Calculated properties

Compound & Space group & System & Functional & Result \\
\hline
Mg3IrIn3Ge2 & P-62m & 193Ir Mössbauer spectrum & r²SCAN & Mössbauer quadrupole splitting of iridium 2.67 mm/s; iridium electric field gradient (Vzz) 17.3 ×10²¹ V/m²; quadrupole asymmetry parameter for iridium 0.00 \\
monoclinic Ir2MgLa2 & C2/c, no. 15 & 193Ir Mössbauer spectrum & r²SCAN & Mössbauer quadrupole splitting of iridium -5.26 mm/s; iridium electric field gradient (Vzz) -32.4 ×10²¹ V/m²; quadrupole asymmetry parameter for iridium 0.57 \\
monoclinic Ga8Au2Pd & C2/m, no. 12 & 197Au Mössbauer spectrum & r²SCAN & Mössbauer quadrupole splitting of gold 0.78 mm/s; gold electric field gradient (Vzz) 6.35 ×10²¹ V/m²; quadrupole asymmetry parameter for gold 0.99 \\
Pd4Ag3Au2 & C2/m & 197Au Mössbauer spectrum & r²SCAN & Mössbauer quadrupole splitting of gold -0.38 mm/s; gold electric field gradient (Vzz) -3.46 ×10²¹ V/m²; quadrupole asymmetry parameter for gold 0.46 \\
tetragonal In2AuZr & P4/mmm, no. 123 & 197Au Mössbauer spectrum & r²SCAN & Mössbauer quadrupole splitting of gold 1.94 mm/s; gold electric field gradient (Vzz) 18.3 ×10²¹ V/m²; quadrupole asymmetry parameter for gold 0.00 \\
tetragonal AuFeSc2 & P4/mmm, no. 123 & 197Au Mössbauer spectrum & r²SCAN & Mössbauer quadrupole splitting of gold -1.93 mm/s; gold electric field gradient (Vzz) -18.2 ×10²¹ V/m²; quadrupole asymmetry parameter for gold 0.00 \\
tetragonal PtIrBa2N & P4/mmm, no. 123 & 193Ir Mössbauer spectrum & r²SCAN+rVV10 & Mössbauer quadrupole splitting of iridium -10.50 mm/s; iridium electric field gradient (Vzz) -68.1 ×10²¹ V/m²; quadrupole asymmetry parameter for iridium 0.00 \\
hexagonal GaAuO2 & P63/mmc, no. 194 & 197Au Mössbauer spectrum & r²SCAN & Mössbauer quadrupole splitting of gold -1.82 mm/s; gold electric field gradient (Vzz) -17.1 ×10²¹ V/m²; quadrupole asymmetry parameter for gold 0.00 \\
monoclinic InIr2La2 & C2/c, no. 15 & 193Ir Mössbauer spectrum & r²SCAN & Mössbauer quadrupole splitting of iridium 4.64 mm/s; iridium electric field gradient (Vzz) 28.0 ×10²¹ V/m²; quadrupole asymmetry parameter for iridium 0.69 \\
FeRh4Ir & Pmmm & 193Ir Mössbauer spectrum & r²SCAN & Mössbauer quadrupole splitting of iridium -0.16 mm/s; iridium electric field gradient (Vzz) -0.97 ×10²¹ V/m²; quadrupole asymmetry parameter for iridium 0.74 \\
Zr2Ag3Au2 & Cmmm & 197Au Mössbauer spectrum & r²SCAN & Mössbauer quadrupole splitting of gold 2.16 mm/s; gold electric field gradient (Vzz) 20.2 ×10²¹ V/m²; quadrupole asymmetry parameter for gold 0.18 \\
orthorhombic Pt2IrNi & Cmmm, no. 65 & 193Ir Mössbauer spectrum & r²SCAN & Mössbauer quadrupole splitting of iridium 0.44 mm/s; iridium electric field gradient (Vzz) 2.61 ×10²¹ V/m²; quadrupole asymmetry parameter for iridium 0.77 \\
AuSiTe & C2/m & 197Au Mössbauer spectrum & r²SCAN+rVV10 & Mössbauer quadrupole splitting of gold -3.53 mm/s; gold electric field gradient (Vzz) -29.2 ×10²¹ V/m²; quadrupole asymmetry parameter for gold 0.95 \\
tetragonal AuPtMg4 & P4/mmm, no. 123 & 197Au Mössbauer spectrum & r²SCAN & Mössbauer quadrupole splitting of gold -0.31 mm/s; gold electric field gradient (Vzz) -2.90 ×10²¹ V/m²; quadrupole asymmetry parameter for gold 0.00 \\
PaCoAu & Cmcm & 197Au Mössbauer spectrum & r²SCAN & Mössbauer quadrupole splitting of gold -2.17 mm/s; gold electric field gradient (Vzz) -20.4 ×10²¹ V/m²; quadrupole asymmetry parameter for gold 0.02 \\
tetragonal ZnAuTa & P4/nmm, no. 129 & 197Au Mössbauer spectrum & r²SCAN & Mössbauer quadrupole splitting of gold -0.08 mm/s; gold electric field gradient (Vzz) -0.77 ×10²¹ V/m²; quadrupole asymmetry parameter for gold 0.00 \\
BaMg4Au & Pmma & 197Au Mössbauer spectrum & r²SCAN & Mössbauer quadrupole splitting of gold 0.81 mm/s; gold electric field gradient (Vzz) 7.39 ×10²¹ V/m²; quadrupole asymmetry parameter for gold 0.42 \\
tetragonal AlAu2MgCa & I-4m2, no. 119 & 197Au Mössbauer spectrum & r²SCAN & Mössbauer quadrupole splitting of gold 2.08 mm/s; gold electric field gradient (Vzz) 18.0 ×10²¹ V/m²; quadrupole asymmetry parameter for gold 0.73 \\
monoclinic Ir2Zr2Ge & C2/c, no. 15 & 193Ir Mössbauer spectrum & r²SCAN & Mössbauer quadrupole splitting of iridium 4.94 mm/s; iridium electric field gradient (Vzz) 29.1 ×10²¹ V/m²; quadrupole asymmetry parameter for iridium 0.80 \\
tetragonal AuWTi2 & P4/mmm, no. 123 & 197Au Mössbauer spectrum & r²SCAN & Mössbauer quadrupole splitting of gold -2.75 mm/s; gold electric field gradient (Vzz) -25.9 ×10²¹ V/m²; quadrupole asymmetry parameter for gold 0.00 \\
Ti3Nb3Au2 & R32 & 197Au Mössbauer spectrum & r²SCAN & Mössbauer quadrupole splitting of gold -0.13 mm/s; gold electric field gradient (Vzz) -1.23 ×10²¹ V/m²; quadrupole asymmetry parameter for gold 0.00 \\
orthorhombic IrRhSr2N2 & Pmmm, no. 47 & 193Ir Mössbauer spectrum & r²SCAN & Mössbauer quadrupole splitting of iridium -8.97 mm/s; iridium electric field gradient (Vzz) -58.1 ×10²¹ V/m²; quadrupole asymmetry parameter for iridium 0.01 \\
Y2RhAuGa4 & Amm2 & 197Au Mössbauer spectrum & r²SCAN & Mössbauer quadrupole splitting of gold 1.45 mm/s; gold electric field gradient (Vzz) 13.6 ×10²¹ V/m²; quadrupole asymmetry parameter for gold 0.23 \\
orthorhombic Al5IrNiSr & Imm2, no. 44 & 193Ir Mössbauer spectrum & r²SCAN & Mössbauer quadrupole splitting of iridium -0.67 mm/s; iridium electric field gradient (Vzz) -4.26 ×10²¹ V/m²; quadrupole asymmetry parameter for iridium 0.35 \\